r²SCAN predicts that LaMg8Cu4 [I4/mmm] has an absorption cross section per unit volume of a small sphere in water from 400 to 700 nm of 19 μm²/μm³ and an absorption cross section per unit volume of a small sphere in water from 700 to 1350 nm of 3.9 μm²/μm³.
r²SCAN gives Ca2B8O15 [P-1] a formation energy per atom of -2.62 eV/atom.
r²SCAN gives Cs2AmO2F4 [C2/m] a depth of the opposite-spin VBM below the overall VBM of 0.58 eV and a CBM offset between the two spin channels of 0.91 eV.
r²SCAN gives K6SnF12 [R-3] a g(E_F) of 0.68 per eV per atom.
r2SCAN+SOC predicts that CaAgSeF [P4/nmm] has a valence-band spin splitting of 0.00 meV, a linear-in-k valence-band spin-splitting parameter of 0.00 eV Å, a conduction band spin-splitting energy of 0.00 meV and a conduction-band spin-splitting coefficient α of 0.00 eV Å.
r²SCAN predicts that Y3Ni4B4C3 [I4/mmm] has a mean Bader charge on yttrium atoms of 1.87 e, a mean Bader charge on nickel atoms of -0.14 e, a mean Bader charge on boron atoms of 0.49 e and a mean Bader charge on carbon atoms of -2.33 e.
HSE gives K2CeBr4Cl2 [C2/m] a computed E_g (direct) of 2.68 eV and a computed fundamental gap including spin–orbit effects of 2.54 eV.
r²SCAN predicts that Sr2FeZrO6 [P4/mmm] has an average spin moment per Fe atom including induced moments of 3.94 μ_B.
r²SCAN predicts that Mg2RhIn [I-4m2] has a g(E_F) of 0.33 per eV per atom.
r²SCAN gives Sc5AgAl4 [P4/mmm] a g(E_F) of 0.62 per eV per atom.
r²SCAN predicts that AgBiCuO4 [Imma] has a volume per atom of 13.7 Å³ per atom.
r2SCAN+U gives CdNpMoO6 [P42nm] a formation energy per atom of -2.25 eV/atom.